First-principles data

compound; space group; system; functional; remark; result
orthorhombic NaCu3ZrTe2S2; Cmm2, orthorhombic; -; GW (G0W0 from r2SCAN); -; computed band gap 2.03 eV
orthorhombic VFe2PdPt5; Fmm2, orthorhombic; -; PBEsol; doubtful; "density of electronic states g(E) within roughly 0.4 eV on either side of the Fermi level 0.746 states/eV per atom; spin polarization near the Fermi level -28.70 %; largest atomic spin magnetic moment 2.791 Bohr magnetons; enthalpy of mixing ΔH_mix from the Fmmm end members VFe2Pd6 and VFe2Pt6 -5.023 meV per atom"
ZnMoO4; -; lithium dopant on a zinc site in a sheet, 1 out of 6; HISS; doubtful; ionization potential (IP) 9.57 eV
SrS3; Aea2; Lu substituting for Sr, 12.5% Lu; PBEsol; -; "computed largest energy gap near the Fermi level 0.546 eV; computed HOMO-LUMO gap 0.000 eV"